At the r²SCAN level, interstitial H in amorphous InGaZnO4 of low density (5.24 g/cm³) (charge -1, as a hydroxyl whose O is bonded to Ga at 1.87 Å, Zn at 2.01 Å, with the next O 2.02 Å from H) (remark: a learned potential made the glass; this method's wavenumbers just missed their lab check) shows a harmonic vibrational frequency of the O-H stretch of 3646 cm⁻¹, an O-H bond length of 0.968 angstrom and a net charge on H by Bader partitioning of 0.58 e.